Calculated properties

Calculations on In2Ga4AlP7 (Imm2) with DFT-HSE06 yield a calculated smallest direct gap of 2.073 eV.
Calculations on LaInF$_6$ (#225) with DFT-PBEsol yield a shear modulus (Hill average) of 26.08 GPa, a Young's modulus (Hill average) of 70.11 GPa, an elastic constant C11 of 189.7 GPa, an elastic constant C12 of 17.56 GPa and an elastic constant C44 of 8.18 GPa.
With DFT-r2SCAN, we obtain for Ca$_2$AgPtIn$_4$ (#38) a density of 7.514 g/cm³, a mean distance to the nearest neighbour of 2.858 Å, a lattice constant a of 7.716 Å, a lattice constant b of 4.519 Å, a lattice constant c of 10.68 Å and a mean distance from Pt to its 9 nearest neighbours of 2.924 Å.
Calculations on Au3In (Pmmn) (-1.5% biaxial strain in the (001) plane) with DFT-r2SCAN (remark: without LO-TO splitting) yield a highest zone-center phonon frequency of 162 cm⁻¹.
Calculations on Ag$_2$LiSb (#194) with vdW-DF-cx yield a density of states within about 0.4 eV of the Fermi level of 0.121 states/eV per atom and a highest zone-centre vibration of the computed cell of 411.3 cm⁻¹.
Calculations on SrCa$_3$Cu (#221) (on the lattice of SrCa3Pt) with DFT-r2SCAN yield a mean distance to the nearest neighbour of 3.095 Å and a mean distance from the Cu site to its 6 nearest neighbours of 2.858 Å.
Calculations on V2GaC (R3m) with DFT-r2SCAN yield a density of states within about 0.2 eV of the Fermi level of 0.526 states/eV per atom, a mean Fermi velocity of 3.263 10⁵ m/s, a Drude plasma energy (mean over directions) of 4.052 eV, a Drude plasma energy (in the basal plane) of 4.723 eV, a Drude plasma energy (along c) of 2.154 eV and a resistivity times mean free path, ρλ (mean over directions) of 12.20 10⁻¹⁶ Ω m².
Calculations on ordered Nb$_2$Te$_{0.75}$Se$_{0.25}$ (#107) with rVV10 yield a density of states within about 0.4 eV of the Fermi level of 0.676 states/eV per atom, a shear modulus (Hill average) of 31.16 GPa, a Young's modulus (Hill average) of 80.78 GPa, a highest zone-centre vibration of the computed cell of 241.7 cm⁻¹, an energy of mixing from Nb2Se and Nb2Te in the P4/nmm structure of 0.781 meV/atom and a Poisson's ratio (Hill average) of 0.296.
With DFT-r2SCAN, we obtain for CsK$_2$I$_3$ (#164) a mean electron effective mass of 0.35 electron masses.
With LDA (VWN), we obtain for Ca$_2$CdO$_3$ (#164) a calculated smallest direct gap of 2.589 eV.
With MS-PBEl, we obtain for TiAuGa2 (P4/mmm) (on the lattice of TiAuAl2) a density of states within about 0.2 eV of the Fermi level of 0.451 states/eV per atom and a mean Fermi velocity of 5.333 10⁵ m/s.
With PET-OMat-S (machine-learned potential), we obtain for wurtzite aluminium phosphide (+2% biaxial strain in the (0001) plane) a volume of 21.5 Å³ per atom.